DFT results

rev-vdW-DF2 gives an ordered monolayer of the amine C6H7N (R-NH2 → RNH2*, R = phenyl) on bare Ir(111) substrate (5.24 molecules per nm², 2 per cell) (remark: this kind of calculation missed its lab check; such changes were mostly too negative; not every molecule is bonded to the surface) a work function shift relative to the uncoated surface of -2.20 eV.

HSE06 on r²SCAN geometries gives an O atom (bonded to 1 In and 3 Ga; to 1 In and 2 Ga without the defect; 3.77 Å from the defect) at an O vacancy (charge +2; the missing O was bonded to 2 In and 2 Ga; nearest metals In at 1.8 Å, Ga at 2.1 Å, In at 2.2 Å, Ga at 2.6 Å and Ga at 3.4 Å) in amorphous In-Ga oxide (In:Ga = 2:1) (remark: such values missed their lab check; a learned potential made the glass; includes a lasting rearrangement of the glass) an electric quadrupole coupling constant C_Q of the O-17 nucleus of 2.96 MHz.